First-principles data

Ca2RuSbO6 (space group C2/m) was studied in PBEsol, where its formation energy per atom equals -2.0 eV per atom.

rhombohedral MgPb$_{2}$Sn$_{2}$S$_{5}$ (space group R3m) was studied in PET-OMAD-S (machine-learned potential), where its elastic constant C$_{44}$ equals 47.09 GPa, its isotropic Poisson ratio (VRH) equals 0.286, its longitudinal sound velocity v$_{l}$ (polycrystalline) equals 4.052 km/s, its shear sound speed (polycrystalline) equals 2.219 km/s and its Θ$_{D}$ (elastic) equals 258.4 K.

Within WC, rhombohedral Co$_{2}$CrGaO$_{6}$ (space group R3) is found to have a highest spin magnetic moment among all atomic sites of 2.451 μB.

cubic NaSrCoH$_{6}$ (space group F$\bar{4}$3m) was studied in MACE-MPA-0 (machine-learned potential), where its wavenumber of the lowest-lying optical phonon at the Brillouin zone centre (negative if imaginary) equals 135.5 cm-1.

monoclinic Ca$_{2}$RhAlO$_{6}$ (space group C2/m) was studied in PBEsol, where its D(E) averaged from about 0.2 eV below to about 0.2 eV above E$_{F}$ equals 0.579 states/eV per atom, its spin polarization near the Fermi level equals -9.73 % and its highest spin magnetic moment among all atomic sites equals 0.476 μB.

monoclinic ScVMo$_{4}$ (space group C2/m) was studied in r²SCAN, where its D(E) averaged from about 0.2 eV below to about 0.2 eV above E$_{F}$ equals 0.780 states/eV per atom.

monoclinic MgBeZn$_{2}$Se$_{4}$ (space group C2) was studied in r²SCAN, where its volume per atom equals 22 A^3/atom.

monoclinic Fe$_{3}$Ir$_{8}$ (space group C2/m) ([001]–[010] shear strain: +1.12%) was studied in r²SCAN, where its net magnetic moment μ equals 0.9 μB/atom.

Within PET-MAD-S 1.6 (machine-learned potential), trigonal WReS$_{2}$Se$_{2}$ (space group P3m1) (remark: doubtful: it includes the strain energy of another functional's geometry) is found to have a formation energy per atom of -0.5 eV per atom.

Within r²SCAN, rhombohedral HfTaC$_{2}$ (space group R$\bar{3}$m) (-1% biaxial strain parallel to (10$\bar{1}$0)) is found to have a volume per atom of 12 A^3/atom.

Within PBEsol, tetragonal Mn$_{3}$CoAl$_{4}$ (space group P4/mmm) is found to have a D(E) averaged from about 0.2 eV below to about 0.2 eV above E$_{F}$ of 0.469 states/eV per atom, a spin polarization near the Fermi level of -30.12 % and a highest spin magnetic moment among all atomic sites of 2.257 μB.

hexagonal PdSn (space group P6/mmm) was studied in vdW-DF-cx (remark: doubtful), where its D(E) averaged from about 0.2 eV below to about 0.2 eV above E$_{F}$ equals 0.581 states/eV per atom.

Sr3Al3Si2VO14 (space group P321) was studied in CHGNet 0.3.0+D3(BJ) (machine-learned potential), where its elastic constant C$_{44}$ equals 47.64 GPa, its isotropic Poisson ratio (VRH) equals 0.319, its longitudinal sound velocity v$_{l}$ (polycrystalline) equals 6.213 km/s, its shear sound speed (polycrystalline) equals 3.200 km/s and its Θ$_{D}$ (elastic) equals 460.7 K.

Within r2SCAN+D4, rhombohedral Ga$_{2}$S$_{2}$Te (space group R$\bar{3}$m) (-2% biaxial strain parallel to (0001)) is found to have a D(E) averaged from about 0.2 eV below to about 0.2 eV above E$_{F}$ of 0.218 states/eV per atom.

rhombohedral SrIn (space group R$\bar{3}$m) (relaxed from R$\bar{3}$m) was studied in PBEsol, where its Θ$_{D}$ (elastic) equals 175.5 K.

Within OFR2, rhombohedral CsOsF$_{6}$ (space group R$\bar{3}$m) is found to have a highest spin magnetic moment among all atomic sites of 2.154 μB.

Within CAM-B3LYP, orthorhombic Pb$_{3}$SnSe$_{3}$Te (space group Amm2) (-1% biaxial strain parallel to (001)) (remark: doubtful: the run may have ended in a false, metastable or unconverged electronic or spin state) is found to have a calculated direct band gap of 0.693 eV.

monoclinic SrGeSb$_{2}$O$_{8}$ (space group C2/m) was studied in PBEsol, where its formation energy per atom equals -1.7 eV per atom.

rhombohedral ScIn$_{2}$Al$_{2}$N$_{5}$ (space group R3m) was studied in PET-OMat-S (machine-learned potential), where its volume per atom equals 14 A^3/atom.

Within HSE03, tetragonal Ba$_{5}$SrLa$_{2}$In$_{8}$ (space group I4/mmm) (+2% biaxial strain parallel to (100)) is found to have a D(E) averaged from about 0.4 eV below to about 0.4 eV above E$_{F}$ of 0.605 states/eV per atom, a strain energy of 6.275 meV atom⁻¹ and a mean in-plane stress (negative in compression) of 1.307 GPa.

Within r²SCAN, orthorhombic SnPtS$_{2}$Te$_{2}$ (space group Imm2) (-2% uniaxial strain parallel to [010]) is found to have a D(E) averaged from about 0.4 eV below to about 0.4 eV above E$_{F}$ of 0.169 states/eV per atom, a strain energy of 1.759 meV atom⁻¹ and a σ$_{uniaxial}$ (tensile > 0) of -1.078 GPa.

rhombohedral HfZrAl$_{2}$N$_{4}$ (space group R3m) was studied in PET-OMat-S (machine-learned potential), where its formation energy per atom equals -1.4 eV per atom.

Within HSE06, triclinic Ag$_{4}$SiGeS$_{6}$ (space group P1) (+2% uniaxial strain parallel to [100]) is found to have a calculated E$_{g}$ of 1.9 eV.

Within r²SCAN, tetragonal Pb$_{2}$CdTe$_{3}$ (space group I4/mmm) is found to have a formation energy per atom of -0.5 eV per atom.

Nb15In (space group Pm-3m) was studied in vdW-DF2, where its D(E) averaged from about 0.4 eV below to about 0.4 eV above E$_{F}$ equals 1.134 states/eV per atom.

tetragonal Mg$_{2}$Zr$_{2}$Mn (space group I4/mmm) (-2% uniaxial strain parallel to [110]) was studied in PBEsol, where its volume per atom equals 20 A^3/atom.

Pt3SSe5 (space group P31m) (+0.5% uniaxial strain along [11-20]) was studied in vdW-DF3-opt1, where its volume per atom equals 20 A^3/atom.

L12 TiCo3 (space group Pm-3m) (+1.5% biaxial strain in the (110) plane) was studied in LDA, where its net magnetic moment μ equals 0.0 μB/atom.

Within RPA@r2SCAN, LaScRh2Te2 (space group P-4m2) is found to have a formation energy per atom of -1.1 eV per atom.

In2BiS4 (space group Imma) was studied in PET-MAD-S 1.6 (machine-learned potential) (remark: doubtful: it relaxed to a cell whose proportions differ from the given one's by over 8%), where its modulus of rigidity (Hill average) equals 8.94 GPa, its Hill-averaged Young's modulus equals 25.15 GPa, its isotropic Poisson ratio (VRH) equals 0.406, its longitudinal sound velocity v$_{l}$ (polycrystalline) equals 3.299 km/s, its shear sound speed (polycrystalline) equals 1.312 km/s and its Θ$_{D}$ (elastic) equals 149.6 K.

monoclinic C$_{13}$H$_{10}$N$_{4}$S$_{5}$ (space group C2) (pressurized to 1 GPa) was studied in HSE06+D3(BJ), where its calculated direct band gap equals 1.053 eV.

Within HSE06, Na2CdBr4 (space group Cmmm) is found to have a calculated E$_{g}$ of 4.4 eV.